Simulation summary

Calculations on Ar on Ta's site at the 1/2⟨111⟩ edge dislocation in Ta in Im-3m (Burgers vector 1/2⟨111⟩, line along ⟨112⟩, glide plane (110), one defect per 8.0 Å of line) with PBEsol yield a distance between Ar and its closest neighboring atom in the bulk of 2.60 angstrom and a Löwdin partial charge of Ar in bulk material of 0.54 e.